Simulation summary

| Compound | Symmetry | Case | Functional | Remark | Result |
|---|---|---|---|---|---|
| AgCd2AlTe4 | I-42m, #121 | - | HSE06 | - | computed minimum direct band gap 1.77 eV |
| Sr2GdCu3O7 | Pmmm, #47 | - | r2SCAN+U | - | maximum atomic magnetic moment μ_max 6.88 Bohr magnetons; μ0M 0.00 T; modulus of the electron spin polarization P(EF) 0.00 %; magnetic energy difference ΔE = E_other − EFM (lowest-energy other order) -41 meV per magnetic atom |
| rhombohedral lanthanum aluminium oxide | - | - | MPB, on r2SCAN with the gap of HSE06 | - | lower wavelength bound of a waveguide's anomalous-dispersion regime 526 nm |
| mullite-type Bi2Ga4O9 | - | - | G₀W₀@r2SCAN | - | offset of the lowest direct bandgap above the fundamental bandgap in one-shot GW before excitonic corrections 0.03 eV |
| Y2CuGe4O12 | P-1, #2 | - | Boltzmann equation in r2SCAN+U | without scattering by spins | κ_lat anisotropy (most conductive over least conductive direction) at T = 300 K calculated with r2SCAN+U 1.46; lattice thermal conductivity along the least conductive direction at 300 K (r2SCAN+U) 3.11 W/(m K); r2SCAN+U BTE lattice thermal conductivity κ_lat at 300 K, averaged over x, y and z 3.85 W/(m K) |
| Nd2Cu2Cd | Cmmm | - | GGA-PBEsol | - | density 7.96 g cm⁻³; DOS at EF 0.82 per eV per atom |
| zinc-blende beryllium monosulfide | F-43m, #216 | - | r²SCAN | - | κL along the highest-κ direction at 300 K (r2SCAN, BTE) 149.96 W/(m K) |
| HgBeTe2 | I-42d | - | AMSET without the carriers' screening of phonons (r2SCAN's bands fitted to HSE06's, with spin-orbit coupling) | - | Seebeck coefficient calculated with AMSET at 600 K and an electron concentration of 10¹⁹ cm⁻³ -388 μV/K; polar optical phonon scattering rate of electrons in the pure crystal at 600 K 132.7 per ps; ratio of POP to total scattering rate for electrons in the pristine crystal at T = 600 K 91 %; AMSET n-type conductivity at 600 K for n = 10¹⁹ cm⁻³ 52 S/cm |
| B2 ScRh | - | - | r²SCAN | - | phonon-limited resistivity at 300 K along the most conductive direction (r2SCAN) 3.64 micro-ohm cm |
| Ti2Cu3 | I4/mmm | - | r²SCAN | - | density 6.97 g cm⁻³; energy relative to the most stable decomposition products 40 meV per atom; crystal binding energy relative to isolated atoms 4.31 eV/atom; DOS at EF 0.53 per eV per atom |
| pyrite-type MgSe2 | - | - | HSE06 | - | ΔHf -0.96 eV/atom |
| Mg2CdZnS4 | Pmn21 | temperature: 300 | r²SCAN | - | κL along the highest-κ direction at 300 K (r2SCAN, BTE) 9.61 W/(m K); lattice contribution to the thermal conductivity at 300 K (directional average, single isotope per element, r2SCAN + BTE) 8.29 W/(m K); four-phonon scattering fraction for heat-carrying modes at 300 K from the Boltzmann transport equation with r2SCAN 9.3 %; κ-weighted median phonon MFP (r2SCAN, BTE, 300 K) 176.8 nm; lattice contribution to the thermal conductivity along a at 300 K (Boltzmann transport, r2SCAN functional) 9.61 W/(m K); κL along b at 300 K (r2SCAN, phonon BTE) 6.51 W/(m K) |